dried amorphous SiO2, with strained, exposed Si and 1.4 free OH per nm², Mo atom (bonded to 12 C, and to Si of the surface) of intact adsorbed Mo(C6H6)2, coverage 0.69 per nm² by r2SCAN on r2SCAN+rVV10 geometries (remark: one small patch, and a learned potential made the glass; the surface is metastable, as it has a lower form) -> ground-state partial charge on Mo from Bader analysis 1.04 e, Q$_{Bader}$ of Mo (final state, incl. core-hole charge) 0.78 e, ΔN$_{Bader}$ of the adsorbate (core-hole state minus ground state, overestimates charge transfer) 0.30